Simulation summary

Crystal & Method & Remark & Result \\
\hline
Zn_1 on Pd(100) & r2SCAN+rVV10 & this method missed its lab check on barriers; the slab's magnetism may be an artefact & Ea for hopping along the fast-diffusion direction 0.774 eV; energy barrier for the exchange mechanism with a surface atom 0.911 eV \\
isolated aluminum adatom on the (110) surface of tantalum subjected to 3% tensile biaxial strain & r2SCAN+rVV10 & not checked against measurements & Ea for hopping along the fast-diffusion direction 0.521 eV \\
isolated Si adatom on a 1T-SnS2 monolayer & r2SCAN+rVV10 in VASP & this method missed its lab check on barriers; may depend on the cell and k-mesh & Ea for hopping along the fast-diffusion direction 0.325 eV \\
a single Ni adatom on bare WC(0001), ending in W & rev-vdW-DF2 & the same calculation in r2SCAN+rVV10 missed its lab check on barriers & Ea for hopping along the fast-diffusion direction 0.450 eV \\
H_1 on Mo(211) & RPBE & the same calculation in r2SCAN+rVV10 missed its lab check on barriers & Ea for hopping along the fast-diffusion direction 0.383 eV; surface migration energy by the hopping mechanism, second easiest direction 0.481 eV \\
one Hf adatom on pristine θ-TaN(0001) with Ta termination & RPBE & the same calculation in r2SCAN+rVV10 missed its lab check on barriers & Ea for hopping along the fast-diffusion direction 0.225 eV \\
one adsorbed Ag atom on the bare (100) surface of MgO & DFT (PBEsol) & the same calculation in r2SCAN+rVV10 missed its lab check on barriers & Ea for hopping along the fast-diffusion direction 0.149 eV \\
Ag_1 on Hf(0001) & RPBE & the same calculation in r2SCAN+rVV10 missed its lab check on barriers; the slab's magnetism may be an artefact & Ea for hopping along the fast-diffusion direction 0.105 eV \\